Relaxed structures from a DFT study of these cases:
- an N vacancy with added 2 H near the interface of Si3N4 on Si(001)
- an N vacancy near the interface of Si3N4 on Si(001)

They can include metastable forms and reference structures, such as a clean host or a free molecule. Learned potentials proposed many of the starting structures, and made any amorphous part.

A periodic cell (H20N71Si163, charge +1), relaxed in r2SCAN:
254
Lattice="11.5491 0 0 0 11.5491 0 0.5542 0.4135 28.1478" pbc="T T T"
N 6.832 3.521 0.015
Si 6.549 8.945 0.046
N 11.374 5.007 0.066
N 6.54 10.635 0.107
H 0.082 5.971 0.242
N 4.015 3.934 0.459
N 4.146 0.215 0.557
Si 9.7 0.449 0.795
Si 9.909 4.537 0.977
Si 9.704 8.456 0.973
Si 2.459 3.455 1.14
Si 5.621 3.796 1.21
Si 2.539 11.517 1.229
Si 2.806 7.724 1.334
Si 5.635 11.414 1.403
Si 5.202 7.83 1.551
Si 9.959 2.357 2.221
Si 2.117 5.663 2.35
Si 9.761 6.376 2.373
Si 5.878 5.803 2.511
Si 9.624 10.198 2.484
Si 5.982 1.916 2.575
Si 2.161 9.64 2.58
Si 2.26 1.801 2.703
Si 5.715 9.681 2.927
Si 8.027 2.16 3.73
Si 0.177 6.054 3.705
Si 0.197 2.144 3.792
Si 7.868 6.047 3.777
Si 0.096 9.885 3.77
Si 3.964 5.771 3.896
Si 7.821 9.849 3.959
Si 4.141 1.93 4.059
Si 3.842 9.737 4.224
Si 0.184 4.107 5.115
Si 7.931 4.077 5.126
Si 0.168 7.927 5.146
Si 0.167 0.223 5.201
Si 7.895 0.27 5.236
Si 7.855 7.887 5.249
Si 4.052 3.927 5.311
Si 3.957 7.704 5.329
Si 4.011 0.123 5.503
Si 9.833 4.059 6.525
Si 9.815 0.183 6.611
Si 2.067 4.032 6.571
Si 6.026 4.034 6.577
Si 5.94 7.845 6.62
Si 2.025 7.85 6.619
Si 9.814 7.863 6.562
Si 2.018 0.204 6.697
Si 6.019 0.188 6.702
Si 9.825 2.153 7.93
Si 9.826 5.951 7.944
Si 2.049 2.156 7.997
Si 5.991 2.15 8.001
Si 2.064 5.936 7.966
Si 5.984 5.936 7.98
Si 2.076 9.77 7.986
Si 5.99 9.762 8.005
Si 9.82 9.772 7.963
Si 4.018 2.16 9.31
Si 7.929 2.154 9.338
Si 11.725 5.938 9.348
Si 4.017 5.963 9.297
Si 7.912 5.953 9.332
Si 4.025 9.78 9.324
Si 11.7 2.157 9.366
Si 7.915 9.75 9.37
Si 11.729 9.751 9.369
Si 4.026 0.193 10.614
Si 7.932 0.197 10.641
Si 11.734 0.182 10.645
Si 4.014 4.079 10.694
Si 7.915 4.071 10.738
Si 4.027 7.85 10.716
Si 11.737 4.071 10.759
Si 7.914 7.822 10.766
Si 11.747 7.821 10.762
Si 5.969 0.214 11.927
Si 2.114 0.215 11.986
Si 5.939 4.092 12.045
Si 9.844 11.701 12.022
Si 2.131 4.094 12.118
Si 9.834 4.086 12.126
Si 2.131 7.834 12.146
Si 5.946 7.83 12.097
Si 9.841 7.793 12.153
Si 5.919 2.123 13.296
Si 9.881 2.097 13.34
Si 6.006 9.861 13.283
Si 2.163 2.122 13.38
Si 9.834 9.777 13.396
Si 2.086 9.861 13.354
Si 2.163 5.935 13.637
Si 5.927 5.922 13.557
Si 9.855 5.92 13.647
Si 7.882 2.031 14.52
Si 4.072 9.981 14.572
Si 11.806 2.102 14.723
Si 7.884 9.731 14.693
Si 4.067 2.175 14.77
Si 11.743 9.798 14.771
Si 7.843 5.868 14.936
Si 4.08 5.947 15.104
Si 11.815 5.929 15.077
Si 7.871 11.728 15.906
Si 4.135 8.212 16.018
Si 4.071 0.252 16.091
Si 7.897 3.754 16.055
Si 11.658 11.763 16.086
Si 7.794 7.875 16.186
Si 11.822 3.838 16.334
Si 11.848 7.992 16.308
Si 4.108 3.819 16.5
H 9.612 9.817 17.125
Si 9.672 0.684 17.304
Si 9.776 3.148 17.307
Si 9.759 8.333 17.344
Si 2.358 8.617 17.446
Si 2.075 11.693 17.358
Si 6.066 11.704 17.378
Si 5.926 8.549 17.491
Si 6.203 3.225 17.62
Si 2.122 3.451 17.902
N 6.122 10.156 18.191
N 2.191 10.223 18.299
N 6.282 1.56 18.441
N 1.948 1.613 18.597
N 2.685 7.376 18.612
H 11.77 5.28 18.76
N 5.629 7.44 18.794
N 9.601 3.951 18.896
N 6.6 4.341 18.935
H 6.878 10.12 18.887
H 6.383 6.778 18.955
H 2.839 1.532 19.113
N 4.074 5.138 19.421
Si 4.149 6.851 19.409
N 11.184 9.975 19.443
Si 9.942 11.165 19.41
Si 1.079 7.4 19.476
Si 10.008 8.644 19.638
Si 8.102 4.067 19.708
Si 11.043 4.428 19.71
Si 1.279 10.17 19.811
N 10.684 0.985 20.14
Si 0.771 1.439 20.105
Si 2.541 4.679 20.119
N 8.83 10.074 20.142
Si 6.371 1.676 20.201
H 10.046 1.773 20.189
Si 5.359 4.296 20.184
N 0.515 3.143 20.469
N 5.028 2.687 20.65
N 1.618 8.737 20.582
N 7.736 2.63 20.657
N 1.659 6.211 20.692
N 1.581 11.588 20.829
H 6.172 8.754 20.916
H 3.993 10.255 20.86
N 9.271 7.763 20.997
N 8.326 5.053 21.109
N 4.089 7.127 21.175
N 10.864 5.138 21.316
H 0.85 5.885 21.255
N 5.957 0.559 21.485
Si 2.563 7.737 21.503
Si 8.364 9.228 21.574
N 5.741 5.064 21.684
H 6.482 5.753 21.654
Si 9.486 6.187 21.723
N 6.628 9.239 21.689
N 3.063 4.354 21.772
N 3.975 10.383 21.873
Si 11.231 3.526 21.986
Si 8.264 3.585 22.009
Si 4.874 1.794 22.148
Si 4.239 5.675 22.203
N 9.782 2.785 22.326
Si 5.696 10.565 22.278
Si 2.654 11.463 22.255
N 3.163 1.569 22.358
H 11.577 8.764 22.518
Si 2.503 3.098 22.822
H 11.032 11.493 22.793
N 11.284 7.949 23.048
N 0.806 3.005 23.126
N 2.384 8.031 23.102
N 8.95 9.53 23.229
N 9.243 6.424 23.447
N 8.001 3.784 23.714
N 8.22 0.931 23.828
N 5.433 2.033 23.798
Si 9.794 8.083 23.842
N 2.089 10.809 23.801
N 10.886 11.498 23.8
Si 9.118 2.389 23.866
N 4.186 5.93 23.904
Si 1.077 7.414 23.943
N 6.044 10.816 23.984
N 1.326 5.763 24.054
H 4.441 7.905 24.209
Si 9.216 11.062 24.17
Si 2.662 9.213 24.304
Si 6.584 0.876 24.428
N 3.053 3.518 24.36
H 0.575 5.256 24.52
Si 8.372 5.305 24.5
Si 2.798 5.195 24.74
N 4.301 8.807 24.655
Si 11.987 2.727 24.788
Si 0.789 11.519 24.771
N 7.016 6.27 24.888
N 10.287 2.495 25.03
Si 5.463 5.63 25.014
Si 4.448 2.785 25.059
N 1.396 8.414 25.324
Si 5.552 9.755 25.271
N 1.294 1.473 25.494
N 10.09 8.391 25.558
N 5.205 4.13 25.783
N 8.796 10.828 25.845
N 11.948 4.066 25.856
N 9.11 4.855 26.013
N 11.885 10.701 26.146
N 6.568 1.001 26.169
Si 10.31 3.695 26.228
N 3.912 1.712 26.293
N 6.971 8.825 26.268
Si 11.655 9.025 26.268
Si 6.749 7.062 26.441
Si 8.806 9.216 26.355
N 2.786 5.337 26.472
N 4.733 10.566 26.497
N 5.165 6.515 26.56
Si 2.294 1.703 26.923
Si 5.028 0.619 26.985
H 4.041 10.017 26.991
Si 7.993 11.932 27.021
Si 1.396 4.556 27.14
Si 4.415 5.059 27.067
H 10.296 3.229 27.611
Si 8.57 5.062 27.681
N 7.783 6.567 27.674
Si 11.988 11.066 27.827
N 9.03 1.322 27.885
N 2.045 3.169 27.918
N 11.593 9.236 28.029
N 2.027 11.875 27.983
H 7.723 2.966 28.113
H 8.366 7.298 28.071
H 2.98 8.324 28.05
N 8.829 8.994 28.063

A periodic cell (H20N71Si163, charge +3), relaxed in HSE06:
254
Lattice="11.5491 0 0 0 11.5491 0 0.5542 0.4135 28.1478" pbc="T T T"
N 6.804 3.528 0.006
N 11.344 5.015 0.056
Si 6.54 8.952 0.086
N 6.516 10.64 0.112
H 0.034 5.984 0.225
N 3.998 3.963 0.437
N 4.131 0.238 0.563
Si 9.677 0.46 0.81
Si 9.888 4.541 0.979
Si 9.691 8.461 0.99
Si 2.445 3.493 1.141
Si 5.598 3.811 1.204
Si 2.526 11.539 1.247
Si 2.795 7.743 1.354
Si 5.615 11.427 1.416
Si 5.185 7.832 1.578
Si 9.942 2.366 2.227
Si 2.104 5.679 2.354
Si 9.75 6.377 2.377
Si 5.866 5.803 2.52
Si 9.609 10.208 2.491
Si 5.964 1.932 2.576
Si 2.154 9.658 2.594
Si 2.25 1.829 2.702
Si 5.701 9.692 2.938
Si 8.011 2.166 3.729
Si 0.166 6.056 3.709
Si 0.185 2.154 3.792
Si 7.857 6.048 3.782
Si 0.085 9.892 3.775
Si 3.95 5.774 3.898
Si 7.81 9.855 3.966
Si 4.127 1.938 4.063
Si 3.829 9.743 4.237
Si 0.174 4.111 5.118
Si 7.921 4.079 5.127
Si 0.159 7.931 5.145
Si 0.157 0.23 5.201
Si 7.884 0.277 5.236
Si 7.844 7.888 5.249
Si 4.039 3.931 5.314
Si 3.947 7.704 5.329
Si 4 0.13 5.507
Si 9.823 4.056 6.524
Si 9.804 0.182 6.607
Si 2.056 4.031 6.572
Si 6.016 4.032 6.572
Si 2.016 7.848 6.62
Si 5.93 7.842 6.618
Si 9.805 7.858 6.557
Si 2.006 0.204 6.698
Si 6.01 0.189 6.699
Si 9.816 2.15 7.925
Si 9.816 5.946 7.94
Si 5.982 2.149 7.995
Si 2.039 2.154 7.997
Si 2.056 5.933 7.967
Si 5.974 5.93 7.973
Si 2.07 9.768 7.984
Si 5.983 9.762 7.998
Si 9.812 9.767 7.953
Si 7.92 2.148 9.327
Si 4.011 2.152 9.304
Si 7.9 5.94 9.322
Si 11.715 5.928 9.343
Si 4.013 5.955 9.294
Si 4.022 9.775 9.32
Si 11.689 2.148 9.361
Si 7.909 9.74 9.36
Si 11.719 9.742 9.359
Si 4.028 0.187 10.611
Si 7.934 0.189 10.624
Si 11.725 0.17 10.636
Si 4.011 4.066 10.689
Si 7.906 4.057 10.729
Si 4.026 7.842 10.709
Si 7.897 7.807 10.75
Si 11.726 4.059 10.752
Si 11.734 7.812 10.751
Si 5.981 0.199 11.914
Si 2.108 0.196 11.969
Si 5.935 4.07 12.041
Si 9.838 11.695 12.015
Si 2.124 4.073 12.103
Si 9.822 4.069 12.118
Si 2.125 7.823 12.123
Si 5.94 7.818 12.1
Si 9.818 7.774 12.129
Si 5.955 2.099 13.292
Si 9.889 2.088 13.345
Si 2.079 9.842 13.336
Si 6.005 9.854 13.281
Si 2.154 2.097 13.364
Si 9.798 9.756 13.364
Si 2.153 5.921 13.604
Si 5.925 5.897 13.551
Si 9.835 5.905 13.626
Si 7.907 2.025 14.548
Si 4.066 9.965 14.559
Si 4.08 2.065 14.718
Si 11.814 2.074 14.731
Si 7.875 9.742 14.704
Si 11.707 9.789 14.71
Si 7.837 5.854 14.938
Si 11.804 5.91 15.031
Si 4.059 5.899 15.076
Si 7.877 11.732 15.947
Si 4.134 8.177 15.985
Si 7.948 3.753 16.09
Si 4.026 11.75 16.123
Si 11.65 11.708 16.061
Si 7.765 7.869 16.176
Si 11.816 7.983 16.229
Si 11.868 3.849 16.321
Si 4.106 3.69 16.419
H 9.62 9.829 17.185
Si 9.698 0.695 17.334
Si 9.863 3.188 17.338
Si 9.732 8.331 17.322
Si 2.32 8.636 17.351
Si 2.011 11.676 17.4
Si 6.037 11.691 17.375
Si 5.903 8.543 17.491
Si 6.235 3.184 17.616
Si 2.12 3.129 17.864
N 6.098 10.145 18.2
N 2.103 10.155 18.3
H 4.155 4.853 18.363
N 1.721 1.505 18.514
N 6.257 1.546 18.459
N 2.761 7.373 18.519
N 9.78 4.117 18.921
N 6.639 4.339 18.937
N 5.616 7.463 18.854
H 11.619 7.535 18.877
H 6.89 10.117 18.852
H 6.408 6.878 19.096
N 4.068 5.098 19.358
Si 4.131 6.888 19.416
Si 1.382 7.311 19.496
N 11.096 9.895 19.523
Si 9.93 11.185 19.454
Si 9.78 8.723 19.635
Si 8.188 4.095 19.686
Si 1.199 10.086 19.798
Si 11.193 4.485 19.856
N 1.189 5.597 19.922
Si 0.797 1.386 20.002
Si 2.475 4.306 19.96
N 10.699 0.953 20.224
Si 6.38 1.671 20.194
Si 5.457 4.302 20.227
N 8.74 10.107 20.172
H 10.062 1.737 20.299
N 0.589 3.113 20.488
N 7.788 2.619 20.603
N 1.645 8.63 20.588
N 5.108 2.729 20.735
H 4.013 10.448 20.747
H 6.243 8.847 20.819
N 1.543 11.496 20.818
H 0.963 5.679 20.938
N 9.244 7.764 21.007
N 8.314 5.049 21.119
N 3.794 7.1 21.111
N 10.842 5.094 21.449
N 5.851 0.498 21.452
N 5.621 5.237 21.621
Si 2.983 8.501 21.636
Si 8.36 9.228 21.639
N 2.963 4.363 21.656
H 6.387 5.887 21.708
N 6.613 9.195 21.703
N 3.867 10.175 21.728
Si 9.469 6.183 21.772
Si 11.221 3.462 22.026
Si 8.299 3.561 21.992
Si 4.867 1.776 22.169
Si 4.069 5.704 22.17
Si 2.546 11.474 22.248
N 3.153 1.543 22.292
N 9.776 2.715 22.323
Si 5.724 10.527 22.3
H 11.529 8.79 22.485
Si 2.478 3.083 22.776
H 10.996 11.587 22.821
N 11.29 7.979 23.04
N 0.807 2.963 23.138
N 2.435 8.238 23.141
N 8.95 9.537 23.254
N 9.227 6.452 23.47
N 8.011 3.789 23.682
N 8.2 0.928 23.841
N 5.412 2.009 23.801
N 2.095 10.874 23.832
N 10.871 11.524 23.828
Si 9.105 2.385 23.884
N 4.128 5.959 23.861
Si 1.131 7.49 23.884
Si 9.811 8.092 23.87
N 1.371 5.827 23.962
N 6.023 10.801 23.981
Si 9.212 11.073 24.205
N 3.063 3.528 24.285
H 0.563 5.338 24.337
H 4.372 7.913 24.334
Si 6.571 0.871 24.451
Si 8.346 5.312 24.504
Si 2.649 9.299 24.46
Si 2.772 5.194 24.726
N 4.294 8.848 24.716
Si 11.981 2.754 24.809
Si 0.768 11.567 24.804
N 6.981 6.273 24.858
N 10.281 2.534 25.028
Si 5.42 5.656 24.977
Si 4.426 2.79 25.052
N 1.378 8.43 25.338
Si 5.572 9.761 25.33
N 1.278 1.508 25.527
N 10.082 8.414 25.571
N 5.167 4.156 25.738
N 11.943 4.13 25.814
N 8.771 10.832 25.86
N 9.08 4.869 26.008
N 6.551 1.005 26.173
Si 10.308 3.743 26.223
N 11.892 10.715 26.159
N 3.893 1.739 26.296
N 6.954 8.833 26.263
Si 11.634 9.044 26.291
N 2.765 5.34 26.444
Si 6.72 7.067 26.423
Si 8.785 9.222 26.376
N 5.128 6.533 26.511
N 4.711 10.602 26.502
Si 5.01 0.648 27.004
Si 2.281 1.729 26.957
Si 4.394 5.073 27.046
Si 7.976 11.94 27.046
Si 1.373 4.579 27.133
H 4.082 10.033 27.052
H 10.318 3.245 27.598
Si 8.54 5.071 27.684
N 7.748 6.574 27.652
Si 11.972 11.088 27.849
N 9.019 1.335 27.886
N 2.026 3.201 27.916
N 11.569 9.26 28.036
N 2.01 11.9 28.001
H 7.708 2.979 28.123
H 8.316 7.307 28.064
H 2.987 8.345 28.066
N 8.81 8.99 28.074

A periodic cell (H20N71Si163, charge +2, net moment 1 μB), relaxed in HSE06:
254
Lattice="11.5491 0 0 0 11.5491 0 0.5542 0.4135 28.1478" pbc="T T T"
N 6.813 3.531 0.002
N 11.353 5.013 0.06
Si 6.545 8.951 0.068
N 6.522 10.64 0.11
H 0.033 5.987 0.217
N 4.002 3.962 0.437
N 4.133 0.243 0.562
Si 9.679 0.459 0.807
Si 9.892 4.538 0.972
Si 9.694 8.464 0.98
Si 2.447 3.489 1.131
Si 5.603 3.809 1.198
Si 2.524 11.542 1.234
Si 2.799 7.739 1.349
Si 5.618 11.424 1.41
Si 5.191 7.833 1.568
Si 9.942 2.364 2.223
Si 2.105 5.675 2.348
Si 9.75 6.376 2.37
Si 5.868 5.802 2.513
Si 9.61 10.206 2.487
Si 5.965 1.929 2.571
Si 2.154 9.658 2.583
Si 2.248 1.827 2.695
Si 5.7 9.69 2.933
Si 8.011 2.162 3.727
Si 0.166 6.052 3.703
Si 0.184 2.149 3.789
Si 7.858 6.045 3.777
Si 0.086 9.887 3.77
Si 3.95 5.771 3.892
Si 7.809 9.851 3.962
Si 4.126 1.934 4.056
Si 3.827 9.74 4.23
Si 0.172 4.106 5.115
Si 7.918 4.075 5.125
Si 0.157 7.925 5.141
Si 0.155 0.225 5.198
Si 7.881 0.272 5.234
Si 7.841 7.884 5.246
Si 4.037 3.927 5.309
Si 3.943 7.701 5.324
Si 3.996 0.127 5.502
Si 9.821 4.051 6.523
Si 9.802 0.177 6.606
Si 2.053 4.025 6.57
Si 6.012 4.026 6.571
Si 2.012 7.841 6.616
Si 5.925 7.837 6.614
Si 9.803 7.853 6.555
Si 2.003 0.199 6.696
Si 6.005 0.183 6.697
Si 9.813 2.144 7.925
Si 9.812 5.941 7.939
Si 2.034 2.148 7.996
Si 5.977 2.143 7.995
Si 2.051 5.926 7.965
Si 5.968 5.925 7.971
Si 2.063 9.761 7.981
Si 5.975 9.754 7.996
Si 9.807 9.761 7.953
Si 4.006 2.144 9.305
Si 7.915 2.14 9.329
Si 4.007 5.946 9.294
Si 7.895 5.934 9.322
Si 11.71 5.921 9.344
Si 4.013 9.764 9.318
Si 11.685 2.141 9.363
Si 7.902 9.732 9.358
Si 11.713 9.734 9.36
Si 4.016 0.176 10.609
Si 7.925 0.179 10.624
Si 11.718 0.162 10.638
Si 4.003 4.06 10.691
Si 7.9 4.052 10.73
Si 4.017 7.832 10.71
Si 11.72 4.052 10.755
Si 7.892 7.801 10.752
Si 11.728 7.803 10.754
Si 5.968 0.186 11.911
Si 2.099 0.189 11.975
Si 5.928 4.063 12.044
Si 9.828 11.684 12.015
Si 2.117 4.065 12.108
Si 9.814 4.06 12.121
Si 2.117 7.809 12.131
Si 5.933 7.807 12.097
Si 9.813 7.764 12.136
Si 5.93 2.085 13.285
Si 9.872 2.075 13.342
Si 2.075 9.831 13.339
Si 5.999 9.841 13.28
Si 2.133 2.091 13.371
Si 9.801 9.746 13.371
Si 2.139 5.908 13.618
Si 5.916 5.893 13.556
Si 9.831 5.895 13.635
Si 7.881 2 14.534
Si 4.062 9.956 14.562
Si 4.062 2.07 14.723
Si 11.788 2.088 14.734
Si 7.871 9.719 14.701
Si 11.711 9.776 14.723
Si 7.829 5.834 14.942
Si 4.053 5.892 15.084
Si 11.792 5.891 15.055
Si 7.868 11.707 15.938
Si 4.13 8.173 15.994
Si 11.653 11.712 16.05
Si 7.907 3.719 16.075
Si 4.024 11.748 16.117
Si 7.78 7.851 16.182
Si 11.832 7.971 16.247
Si 4.077 3.693 16.431
Si 11.825 3.836 16.356
H 9.636 9.814 17.166
Si 9.693 0.666 17.313
Si 9.793 3.131 17.335
Si 9.751 8.32 17.332
Si 2.33 8.643 17.378
Si 2.012 11.705 17.397
Si 6.032 11.673 17.374
Si 5.912 8.523 17.49
Si 6.197 3.164 17.616
Si 2.088 3.199 17.88
N 6.096 10.126 18.197
N 2.103 10.183 18.295
H 4.126 4.861 18.391
N 1.742 1.542 18.499
N 6.244 1.521 18.461
N 2.784 7.415 18.556
N 5.639 7.44 18.847
N 9.641 3.933 18.923
N 6.585 4.295 18.942
H 6.883 10.104 18.854
H 11.673 7.529 18.951
H 6.418 6.828 19.057
N 4.062 5.109 19.384
Si 4.15 6.892 19.439
N 11.115 9.91 19.548
Si 9.95 11.201 19.454
Si 11.158 4.542 19.649
Si 1.437 7.335 19.593
Si 9.802 8.736 19.638
Si 8.12 4.029 19.693
Si 1.224 10.12 19.808
Si 0.826 1.436 19.992
Si 2.429 4.357 20.025
N 10.721 0.997 20.179
Si 6.342 1.653 20.203
H 10.097 1.795 20.17
Si 5.409 4.272 20.234
N 1.405 5.75 20.184
N 8.756 10.124 20.172
N 0.633 3.163 20.46
N 1.7 8.7 20.623
N 7.718 2.595 20.663
N 5.048 2.693 20.714
H 6.232 8.829 20.842
H 4.025 10.459 20.777
N 1.557 11.536 20.818
N 9.236 7.772 20.995
N 8.273 5.04 21.099
H 1.002 5.739 21.126
N 3.883 7.138 21.148
N 10.812 5.113 21.324
N 5.832 0.493 21.469
N 5.631 5.191 21.637
Si 8.361 9.234 21.626
N 3.025 4.338 21.699
H 6.413 5.826 21.675
Si 9.456 6.165 21.713
Si 3.029 8.517 21.661
N 6.616 9.205 21.708
N 3.882 10.191 21.76
Si 11.224 3.518 21.939
Si 8.279 3.567 21.994
Si 4.846 1.778 22.174
Si 4.096 5.704 22.181
N 3.141 1.544 22.341
N 9.784 2.761 22.305
Si 5.723 10.531 22.311
Si 2.542 11.485 22.258
H 11.549 8.802 22.471
Si 2.475 3.097 22.793
H 10.996 11.6 22.809
N 11.308 7.998 23.036
N 0.791 3.021 23.109
N 2.459 8.232 23.157
N 8.953 9.54 23.246
N 9.24 6.444 23.434
N 8.01 3.791 23.69
N 8.208 0.94 23.834
N 5.412 2.021 23.802
Si 9.816 8.088 23.842
N 2.087 10.869 23.838
N 10.869 11.533 23.816
Si 9.126 2.397 23.859
N 4.141 5.96 23.877
Si 1.141 7.499 23.88
N 1.377 5.838 23.964
N 6.033 10.81 23.992
Si 9.211 11.079 24.191
N 3.042 3.53 24.319
H 0.566 5.343 24.32
Si 6.579 0.887 24.445
H 4.378 7.918 24.351
Si 8.363 5.316 24.486
Si 2.652 9.301 24.467
Si 2.777 5.204 24.73
N 4.3 8.853 24.734
Si 11.986 2.776 24.776
Si 0.761 11.574 24.796
N 6.996 6.274 24.861
N 10.289 2.539 25.018
Si 5.435 5.652 24.98
Si 4.424 2.796 25.052
N 1.381 8.433 25.344
Si 5.579 9.77 25.332
N 1.271 1.519 25.508
N 10.083 8.411 25.555
N 5.173 4.155 25.746
N 11.948 4.137 25.809
N 8.774 10.835 25.851
N 9.094 4.88 26.001
N 6.557 1.014 26.173
Si 10.316 3.746 26.21
N 11.879 10.723 26.152
N 3.894 1.737 26.293
N 6.961 8.834 26.267
Si 11.631 9.048 26.279
Si 6.733 7.065 26.421
Si 8.793 9.225 26.361
N 2.77 5.355 26.452
N 5.144 6.532 26.518
N 4.726 10.605 26.513
Si 2.277 1.733 26.937
Si 5.015 0.655 27
Si 4.399 5.077 27.046
Si 7.98 11.942 27.038
Si 1.378 4.583 27.126
H 4.086 10.039 27.053
H 10.319 3.248 27.587
Si 8.55 5.071 27.673
N 7.758 6.575 27.657
Si 11.97 11.089 27.84
N 9.02 1.333 27.887
N 2.03 3.202 27.907
N 11.572 9.262 28.028
N 2.009 11.903 27.988
H 7.713 2.98 28.115
H 8.335 7.308 28.057
H 2.986 8.338 28.062
N 8.818 8.993 28.062
